Calculated properties

Q: What does PW91 give for CuAu-ordered AlGaAs$_{2}$ (space group No. 115)?
A: The G$_{VRH}$ is 40.21 GPa, the polycrystalline Young's modulus (Hill) is 100.2 GPa, the excess enthalpy over a mechanical mixture of F$\bar{4}$3m GaAs and F$\bar{4}$3m AlAs is 2.874 meV/atom, the Voigt-Reuss-Hill Poisson ratio ν$_{VRH}$ is 0.246, the speed of sound (longitudinal, polycrystalline) is 5.257 km/s and the speed of sound (shear waves, polycrystal) is 3.051 km/s.

Q: What does PET-MAD-S 1.6+D3(BJ) (machine-learned potential) give for tetragonal Cs$_{2}$TiBrICl$_{4}$ (space group No. 107)?
A: The G$_{VRH}$ is 7.44 GPa, the polycrystalline Young's modulus (Hill) is 19.12 GPa, the elastic stiffness c11 is 26.16 GPa, the elastic stiffness c12 is 8.47 GPa, the elastic stiffness c13 is 11.98 GPa and the elastic stiffness c33 is 17.40 GPa.

Task: estimate the PET-OMat-S (machine-learned potential) result for Ni2GeSi (space group P21/m).
Answer: G$_{VRH}$ 55.36 GPa and polycrystalline Young's modulus (Hill) 147.4 GPa

Task: estimate the PET-OMAD-S (machine-learned potential) result for Zn6P3I2Br (space group P31m).
Answer: G$_{VRH}$ 12.90 GPa, polycrystalline Young's modulus (Hill) 33.99 GPa, maximum phonon frequency at Γ (simulation cell) 382.1 cm-1, excess enthalpy over a mechanical mixture of P3m1 Zn$_{2}$PI and P3m1 Zn$_{2}$PBr -1.843 meV/atom, Voigt-Reuss-Hill Poisson ratio ν$_{VRH}$ 0.318 and speed of sound (longitudinal, polycrystalline) 3.233 km/s

Q: What does PBEsol give for trigonal GaAlBi$_{2}$ (space group No. 156)?
A: The G$_{VRH}$ is 21.48 GPa, the polycrystalline Young's modulus (Hill) is 55.16 GPa, the elastic stiffness c11 is 73.93 GPa, the elastic stiffness c12 is 31.33 GPa, the elastic stiffness c13 is 21.32 GPa and the elastic stiffness c33 is 87.96 GPa.

Task: estimate the MACE-MPA-0 (machine-learned potential) result for rhombohedral Ti$_{3}$InO$_{6}$ (space group No. 146).
Answer: G$_{VRH}$ 54.55 GPa, polycrystalline Young's modulus (Hill) 147.2 GPa, maximum phonon frequency at Γ (simulation cell) 603.0 cm-1 and excess enthalpy over a mechanical mixture of R$\bar{3}$c In$_{2}$O$_{3}$ and R$\bar{3}$c Ti$_{2}$O$_{3}$ 21.52 meV/atom

Q: What does PET-MAD-S 1.6 (machine-learned potential) give for orthorhombic Al$_{2}$InGaAs$_{2}$Sb$_{2}$ (space group No. 25)?
A: The G$_{VRH}$ is 29.58 GPa, the polycrystalline Young's modulus (Hill) is 75.32 GPa, the maximum phonon frequency at Γ (simulation cell) is 334.7 cm-1, the excess enthalpy over a mechanical mixture of Pmm2 In$_{3}$GaAs$_{2}$Sb$_{2}$ and Pmm2 Al$_{3}$GaAs$_{2}$Sb$_{2}$ is 6.321 meV/atom, the Voigt-Reuss-Hill Poisson ratio ν$_{VRH}$ is 0.273 and the empirical Vickers hardness estimate is 4.466 GPa.

Task: estimate the MACE-MPA-0 (machine-learned potential) result for monoclinic MoRuNi (space group No. 12).
Answer: G$_{VRH}$ 63.87 GPa, polycrystalline Young's modulus (Hill) 175.2 GPa, Voigt-Reuss-Hill Poisson ratio ν$_{VRH}$ 0.371, speed of sound (longitudinal, polycrystalline) 5.449 km/s, speed of sound (shear waves, polycrystal) 2.467 km/s and Debye temperature (elastic) 347.9 K

Q: What does PET-MAD-S 1.6+D3(BJ) (machine-learned potential) give for MgCd₃SSeTe₂ (space group Pmm2)?
A: The G$_{VRH}$ is 14.92 GPa, the polycrystalline Young's modulus (Hill) is 40.37 GPa, the maximum phonon frequency at Γ (simulation cell) is 317.1 cm-1 and the excess enthalpy over a mechanical mixture of Pmm2 Cd$_{4}$SSeTe$_{2}$ and Pmm2 Mg$_{4}$SSeTe$_{2}$ is -8.639 meV/atom.

Task: estimate the PET-MAD-S 1.6 (machine-learned potential) result for monoclinic Nb$_{4}$P$_{4}$Se$_{3}$S (space group No. 5).
Answer: G$_{VRH}$ 66.97 GPa, polycrystalline Young's modulus (Hill) 169.8 GPa, maximum phonon frequency at Γ (simulation cell) 344.9 cm-1, excess enthalpy over a mechanical mixture of Immm NbPSe and Immm NbPS 7.854 meV/atom, Voigt-Reuss-Hill Poisson ratio ν$_{VRH}$ 0.268 and speed of sound (longitudinal, polycrystalline) 5.845 km/s

Q: What does GFN1-xTB (tight binding) give for orthorhombic ZrTiS$_{4}$ (space group No. 18)?
A: The G$_{VRH}$ is 37.86 GPa and the polycrystalline Young's modulus (Hill) is 97.37 GPa.

Q: What does EAM (force field) give for monoclinic Ni$_{2}$Au (space group No. 12)?
A: The G$_{VRH}$ is 36.57 GPa and the polycrystalline Young's modulus (Hill) is 100.3 GPa.